Simulation summary

KO6ScZr2 [Pmm2, orthorhombic] (under 12 GPa) was studied in r²SCAN, where its average volume per atom equals 13.0 Å³/atom. Within PET-OMAD-S (machine-learned potential), W2Si3C5 [I-4m2] is found to have an average volume per atom of 11.3 Å³/atom. Within PBEsol, ordered In0.4Ga0.2Al0.4P [R3m, rhombohedral] (+3.6% [1-100] uniaxial strain, lateral dimensions fixed) is found to have a minimum optical phonon frequency ω_min at the Γ point (imaginary modes negative) of 42.90 1/cm. Ga3AlAs4 [Cc] was studied in PBE+D3(BJ) (remark: doubtful: it includes the strain energy of another functional's geometry), where its E − E(Pm ordering) equals 0.015 meV per atom. ordered PtS0.2Se1.2Te0.6 [P3m1, trigonal] (-1% biaxial strain parallel to (0001)) was studied in optB88-vdW, where its calculated E_gap equals 0.00 eV. Within PBE, MnPd9Pt2 [P-3m1, trigonal] (remark: doubtful) is found to have a net spin moment of 0.42 Bohr magnetons per atom. NbV [Cmmm, orthorhombic] (sheared by +1.5% between the [100] and [001] axes) was studied in r²SCAN, where its calculated E_gap equals 0.00 eV. ordered Si0.25Ge0.75 [P-4m2, tetragonal] (+1.2% biaxial strain parallel to (001)) was studied in PBEsol, where its ΔE vs. the undeformed cell equals 2.709 meV per atom and its average in-plane stress (tensile positive) equals 1.608 GPa.